Calculations on Co2AlGe2 in P-3m1 with SevenNet-l3i5 (machine-learned potential) yield a G_Hill of 44.21 GPa, a Young's modulus (Voigt–Reuss–Hill average) of 118.7 GPa, an elastic stiffness coefficient c11 of 173.5 GPa, an elastic stiffness coefficient c12 of 83.07 GPa, an elastic stiffness coefficient c13 of 84.78 GPa and an elastic stiffness coefficient c33 of 309.4 GPa.